{"compound": "substitutional Al on the Hf site with a paired O vacancy at the 180° domain boundary on the (010) plane in polar Pca2₁ HfO2", "system": "Pbca-like wall with tetragonal mode reversed and polar layers in registry, q = +1, defect pair at (0, 0, 0) and (0.25, -0.25, -0.25) in the nonpolar parent cell, 3-fold coordinated O site, one pair per 53 Å² of wall, wall motion with O passing through the cation plane", "method": "PBEsol on r²SCAN+rVV10 geometries", "remark": "not checked against measurements; a well on the path isn't counted; uncorrected for its images' field, which can attract the wall", "overall migration barrier of the domain wall past the defect in the easier direction [eV]": 0.988, "maximum cumulative energy rise as the domain wall passes the defect, harder direction [eV]": 1.691}
{"compound": "Si_Al + C_N complex at the (11-20)-plane 180° domain wall in wurtzite AlN", "system": "armchair IDB, q = 0, defect sites (0.333, 0.667, 0) and (-0.333, 0.333, 0) in the nonpolar reference cell, 1 complex per 107 Å² of boundary, IDB constrained to migrate as a flat plane", "method": "r²SCAN on r²SCAN+rVV10 geometries", "remark": "not checked against measurements", "overall migration barrier of the domain wall past the defect in the easier direction [eV]": 2.419, "maximum cumulative energy rise as the domain wall passes the defect, harder direction [eV]": 2.459, "Eb of the pristine domain wall (same wall area) [eV]": 2.048}
{"compound": "Mg_Al complexed with Hf_Al at the (10-10) wall between 180° domains in wurtzite-structured AlN", "system": "inversion domain boundary of zigzag IDB* type, charge state 0, defect occupying (0.333, 0.667, 0) and (-0.667, -0.333, 0) in paraelectric-cell coordinates, wall area per defect 93 Å², wall advancing as a flat plane", "method": "r²SCAN on r²SCAN+rVV10 geometries", "remark": "not checked against measurements", "overall migration barrier of the domain wall past the defect in the easier direction [eV]": 3.254, "maximum cumulative energy rise as the domain wall passes the defect, harder direction [eV]": 3.315, "Eb of the pristine domain wall (same wall area) [eV]": 3.110}
{"compound": "a vacancy of O at the 180° domain wall on (100) in polar orthorhombic (Pca21) HfO2", "system": "with the tetragonal pattern reversed and the polar layers in register, charge +2, defect at (0.25, 0.25, 0.25) of the non-polar parent's cell, 4-fold O site, one defect per 51 Å² of wall, wall moving with oxygen crossing the cation plane", "method": "PBEsol on r²SCAN+rVV10 geometries", "remark": "not checked against measurements; the wall slides freely from some places; uncorrected for its images' field, which can attract the wall", "overall migration barrier of the domain wall past the defect in the easier direction [eV]": 0.443, "maximum cumulative energy rise as the domain wall passes the defect, harder direction [eV]": 0.448}
{"compound": "La-for-Hf substitution at a (011)-plane 90° domain wall with head-to-tail polarization in the Pca2_1 phase of HfO2", "system": "b/c-exchange twin generated by (a,c,b), defect carrying charge -1 at (0.5, 0.5, 0) in the high-symmetry nonpolar cell, 1 per 74 Å² of twin wall, each O ion keeps its cation tetrahedron as the wall shifts", "method": "r²SCAN+rVV10", "remark": "not checked against measurements; the periodic cell distorts the wall's potential step; the wall slides freely from some places; uncorrected for its images' field, which can attract the wall", "overall migration barrier of the domain wall past the defect in the easier direction [eV]": 0.482, "maximum cumulative energy rise as the domain wall passes the defect, harder direction [eV]": 0.552}
{"compound": "N-doped 180° (010) domain wall (N on the O site) in the polar orthorhombic Pca2_1 phase of HfO2", "system": "with the tetragonal pattern kept and the polar layers in register, at -1% biaxial strain across the polar axis, charge -1, defect at (0.25, 0.75, 0.25) of the non-polar parent's cell, 3-fold O site, one defect per 53 Å² of wall, wall moving with oxygen staying in its cation tetrahedron", "method": "HSE06 on r²SCAN+rVV10 geometries", "remark": "not checked against measurements; the wall slides freely from some places; uncorrected for its images' field, which can attract the wall", "overall migration barrier of the domain wall past the defect in the easier direction [eV]": 0.483, "maximum cumulative energy rise as the domain wall passes the defect, harder direction [eV]": 0.485}
{"compound": "Si-doped 180° (100) domain wall (Si on the Hf site) in the polar orthorhombic Pca2_1 phase of HfO2", "system": "no sign change of the tetragonal X2⁻ mode, polar layers in register, net charge 0, defect at fractional position (0.5, 0, 0.5) of the nonpolar parent, wall area 51 Å² per defect, wall migration by the shift-inside path (O stays in its cation tetrahedron)", "method": "HSE06 on r²SCAN+rVV10 geometries", "remark": "not checked against measurements; the wall slides freely from some places; the fixed cell favours places midway through a step; depends on the cell's width; a well on the path isn't counted", "overall migration barrier of the domain wall past the defect in the easier direction [eV]": 1.546, "maximum cumulative energy rise as the domain wall passes the defect, harder direction [eV]": 1.546}
{"compound": "vacancy of oxygen at the 180-degree domain wall on (010) in polar orthorhombic (Pca21) Hf0.5Zr0.5O2", "system": "with the tetragonal pattern kept and the polar layers in register, cations ordered in planes that alternate along c, at +1% biaxial strain across the polar axis, charge +2, defect at (0.25, 0.75, 0.25) of the non-polar parent's cell, 3-fold O site, one defect per 53 Å² of wall, wall moving with oxygen staying in its cation tetrahedron", "method": "r²SCAN on r²SCAN+rVV10 geometries", "remark": "not checked against measurements; the periodic cell distorts the wall's potential step; the wall slides freely from some places; uncorrected for its images' field, which can attract the wall", "overall migration barrier of the domain wall past the defect in the easier direction [eV]": 0.671, "maximum cumulative energy rise as the domain wall passes the defect, harder direction [eV]": 0.693}
{"compound": "substitutional Y on the Hf site with a paired O vacancy at the 180° domain boundary on the (010) plane in polar Pca2₁ Hf0.5Zr0.5O2", "system": "charge state +1, 3-fold O site, defect positions (0, 0, 0) and (-0.25, -0.25, 0.25) in the cell of the nonpolar parent phase, alternating cation layers along c, tetragonal pattern and polar-layer registry preserved, 1 defect/53 Å² of wall, O atoms stay in their cation tetrahedra as the wall advances", "method": "r²SCAN+rVV10", "remark": "not checked against measurements; the wall slides freely from some places; only estimated from the clean wall's barrier; uncorrected for its images' field, which can attract the wall", "overall migration barrier of the domain wall past the defect in the easier direction [eV]": 1.352, "maximum cumulative energy rise as the domain wall passes the defect, harder direction [eV]": 1.419}
{"compound": "Ce in place of Hf at the head-to-tail 90° domain wall on (011) in polar orthorhombic (Pca21) HfO2", "system": "a twin that exchanges b and c, by the operation (a,c,b), charge 0, defect at (0, 0, 0) of the non-polar parent's cell, one defect per 74 Å² of wall, wall moving with oxygen staying in its cation tetrahedron", "method": "PBEsol on r²SCAN+rVV10 geometries", "remark": "not checked against measurements; the wall slides freely from some places", "overall migration barrier of the domain wall past the defect in the easier direction [eV]": 0.172, "maximum cumulative energy rise as the domain wall passes the defect, harder direction [eV]": 0.242}
{"compound": "substitutional Y on the Zr site with a paired O vacancy at the 180° domain boundary on the (100) plane in polar Pca2₁ ZrO2", "system": "with the tetragonal pattern reversed and the polar layers in register, charge +1, defect at (0, 0, 0) and (0.25, -0.25, -0.25) of the non-polar parent's cell, 3-fold O site, one defect per 51 Å² of wall, wall moving with oxygen crossing the cation plane", "method": "PBEsol on r²SCAN+rVV10 geometries", "remark": "not checked against measurements; the wall slides freely from some places; a well on the path isn't counted; uncorrected for its images' field, which can attract the wall", "overall migration barrier of the domain wall past the defect in the easier direction [eV]": 0.975, "maximum cumulative energy rise as the domain wall passes the defect, harder direction [eV]": 1.114}
{"compound": "substitutional Si on the Hf site with a paired O vacancy at the 180° domain boundary on the (010) plane in polar Pca2₁ Hf0.5Zr0.5O2", "system": "charge state 0, 3-fold O site, defect positions (0, 0, 0) and (0.25, -0.25, 0.25) in the cell of the nonpolar parent phase, alternating cation layers along c, tetragonal pattern and polar-layer registry preserved, 1 defect/53 Å² of wall, O atoms stay in their cation tetrahedra as the wall advances", "method": "HSE06 on r²SCAN+rVV10 geometries", "remark": "not checked against measurements; the defect partly reverses its neighbours; the wall slides freely from some places; only estimated from the clean wall's barrier", "overall migration barrier of the domain wall past the defect in the easier direction [eV]": 1.139, "maximum cumulative energy rise as the domain wall passes the defect, harder direction [eV]": 1.263}
{"compound": "La-doped 180° (100) domain wall (La on the Zr site) in the polar orthorhombic Pca2_1 phase of ZrO2", "system": "no sign change of the tetragonal X2⁻ mode, polar layers in register, net charge -1, defect at fractional position (0, 0, 0) of the nonpolar parent, wall area 51 Å² per defect, wall migration by the shift-inside path (O stays in its cation tetrahedron)", "method": "PBEsol on r²SCAN+rVV10 geometries", "remark": "not checked against measurements; the wall slides freely from some places; the fixed cell favours places midway through a step; depends on the cell's width; uncorrected for its images' field, which can attract the wall", "overall migration barrier of the domain wall past the defect in the easier direction [eV]": 0.340, "maximum cumulative energy rise as the domain wall passes the defect, harder direction [eV]": 0.347}
{"compound": "N-for-O substitution at a (011)-plane 90° domain wall with head-to-tail polarization in the Pca2_1 phase of Hf0.5Zr0.5O2", "system": "a twin that exchanges b and c, by the operation (a,c,b), cations ordered in planes that alternate along a, charge -1, defect at (0.25, 0.75, 0.75) of the non-polar parent's cell, 3-fold O site, one defect per 75 Å² of wall, wall moving with oxygen staying in its cation tetrahedron", "method": "r²SCAN+rVV10", "remark": "not checked against measurements; the periodic cell distorts the wall's potential step; the wall slides freely from some places; uncorrected for its images' field, which can attract the wall", "overall migration barrier of the domain wall past the defect in the easier direction [eV]": 0.178, "maximum cumulative energy rise as the domain wall passes the defect, harder direction [eV]": 0.210}
{"compound": "B_Al complexed with Sc_Al at the (21-30) wall between 180° domains in wurtzite-structured AlN", "system": "IDB* model, kink interval 2½ cells, step mechanism: kink motion, charge: 0, sites: (0.333, 0.667, 0) and (-0.333, 0.333, -0.5) in nonpolar parent cell coordinates, wall area per defect: 82 Å²", "method": "r²SCAN+rVV10", "remark": "not checked against measurements", "overall migration barrier of the domain wall past the defect in the easier direction [eV]": 1.185, "maximum cumulative energy rise as the domain wall passes the defect, harder direction [eV]": 1.337, "Eb of the pristine domain wall (same wall area) [eV]": 1.025}
{"compound": "substitutional Al on the Hf site with a paired O vacancy at the 180° domain boundary on the (010) plane in polar Pca2₁ Hf0.5Zr0.5O2", "system": "charge state +1, 3-fold O site, defect positions (0, 0, 0) and (0.25, -0.25, -0.25) in the cell of the nonpolar parent phase, alternating cation layers along c, tetragonal pattern and polar-layer registry preserved, 1 defect/53 Å² of wall, O atoms stay in their cation tetrahedra as the wall advances", "method": "HSE06 on r²SCAN+rVV10 geometries", "remark": "not checked against measurements; the wall slides freely from some places; uncorrected for its images' field, which can attract the wall", "overall migration barrier of the domain wall past the defect in the easier direction [eV]": 0.496, "maximum cumulative energy rise as the domain wall passes the defect, harder direction [eV]": 0.592}
{"compound": "substitutional Y on the Hf site with a paired O vacancy at the 180° domain boundary on the (100) plane in polar Pca2₁ HfO2", "system": "tetragonal order retained and polar layers in registry across the DW, defect charge +1, sites (0.5, 0, 0.5) and (0.25, -0.25, 0.75) of the nonpolar reference cell, O site coordination 3, 1 pair/51 Å² of DW, DW propagation by intra-tetrahedral O displacement", "method": "r²SCAN on r²SCAN+rVV10 geometries", "remark": "not checked against measurements; the wall slides freely from some places; the fixed cell favours places midway through a step; depends on the cell's width; a well on the path isn't counted; uncorrected for its images' field, which can attract the wall", "overall migration barrier of the domain wall past the defect in the easier direction [eV]": 0.833, "maximum cumulative energy rise as the domain wall passes the defect, harder direction [eV]": 0.954}
{"compound": "two Sc atoms substituting for Al, paired, at the 180° domain wall on (21-30) in wurtzite AlN", "system": "IDB* model, kink interval 2½ cells, step mechanism: kink motion, charge: 0, sites: (0.333, 0.667, 0) and (-0.333, 0.333, -0.5) in nonpolar parent cell coordinates, wall area per defect: 82 Å²", "method": "PBEsol on r²SCAN+rVV10 geometries", "remark": "not checked against measurements", "overall migration barrier of the domain wall past the defect in the easier direction [eV]": 1.139, "maximum cumulative energy rise as the domain wall passes the defect, harder direction [eV]": 1.139, "Eb of the pristine domain wall (same wall area) [eV]": 0.940}
{"compound": "Mg_Ga + O_N complex at the (21-30)-plane 180° domain wall in wurtzite GaN", "system": "IDB* model, kink interval 2½ cells, step mechanism: kink motion, charge: 0, sites: (0.333, 0.667, 0) and (-0.333, 0.333, 0) in nonpolar parent cell coordinates, wall area per defect: 87 Å²", "method": "r²SCAN+rVV10", "remark": "not checked against measurements", "overall migration barrier of the domain wall past the defect in the easier direction [eV]": 1.415, "maximum cumulative energy rise as the domain wall passes the defect, harder direction [eV]": 1.447, "Eb of the pristine domain wall (same wall area) [eV]": 1.138}
{"compound": "Al vacancy complexed with substitutional O on the N site at the 180° (21-30) domain wall in wurtzite AlN", "system": "IDB* model, kink interval 2½ cells, step mechanism: kink motion, charge: -2, sites: (0.333, 0.667, 0) and (-0.333, 0.333, 0) in nonpolar parent cell coordinates, wall area per defect: 82 Å²", "method": "r²SCAN on r²SCAN+rVV10 geometries", "remark": "not checked against measurements; uncorrected for its images' field, which can attract the wall", "overall migration barrier of the domain wall past the defect in the easier direction [eV]": 1.660, "maximum cumulative energy rise as the domain wall passes the defect, harder direction [eV]": 1.759}
{"compound": "Sc_Ga + O_N complex at the (10-10)-plane 180° domain wall in wurtzite GaN", "system": "inversion domain boundary of zigzag IDB* type, charge state +1, defect occupying (0.333, 0.667, 0) and (-0.333, 0.333, 0) in paraelectric-cell coordinates, wall area per defect 99 Å², wall advancing as a flat plane", "method": "PBEsol on r²SCAN+rVV10 geometries", "remark": "not checked against measurements; the path didn't fully converge; uncorrected for its images' field, which can attract the wall", "overall migration barrier of the domain wall past the defect in the easier direction [eV]": 3.576, "maximum cumulative energy rise as the domain wall passes the defect, harder direction [eV]": 3.591}
{"compound": "Gd-doped 180° (010) domain wall (Gd on the Hf site) in the polar orthorhombic Pca2_1 phase of HfO2", "system": "no sign change of the tetragonal X2⁻ mode, polar layers in register, net charge -1, defect at fractional position (0, 0, 0) of the nonpolar parent, wall area 53 Å² per defect, wall migration by the shift-inside path (O stays in its cation tetrahedron)", "method": "LDA on r²SCAN+rVV10 geometries", "remark": "not checked against measurements; uncorrected for its images' field, which can attract the wall", "overall migration barrier of the domain wall past the defect in the easier direction [eV]": 0.419, "maximum cumulative energy rise as the domain wall passes the defect, harder direction [eV]": 0.497}
{"compound": "dopant–vacancy pair (Mn on Ti, vacancy on O) at the 180° domain wall parallel to (100) in tetragonal PbTiO3", "system": "a and b axes locked to SrTiO3, migration of a wall held planar, one defect pair per 65 Å² of wall, overall charge 0, nonpolar parent-cell positions (0.5, 0.5, 0.5) and (0.5, 0.5, 0)", "method": "HSE06 on r²SCAN+rVV10 geometries", "remark": "not checked against measurements; the defect partly reverses its neighbours; the wall slides freely from some places; may not be converged with the cell's length", "overall migration barrier of the domain wall past the defect in the easier direction [eV]": 0.516, "maximum cumulative energy rise as the domain wall passes the defect, harder direction [eV]": 0.774}
{"compound": "Ga vacancy complexed with substitutional O on the N site at the 180° (10-10) domain wall in wurtzite GaN", "system": "inversion domain boundary of zigzag IDB* type, charge state -2, defect occupying (0.333, 0.667, 0) and (-0.333, 0.333, 0) in paraelectric-cell coordinates, wall area per defect 99 Å², wall advancing as a flat plane", "method": "r²SCAN+rVV10", "remark": "not checked against measurements; uncorrected for its images' field, which can attract the wall", "overall migration barrier of the domain wall past the defect in the easier direction [eV]": 4.148, "maximum cumulative energy rise as the domain wall passes the defect, harder direction [eV]": 4.230}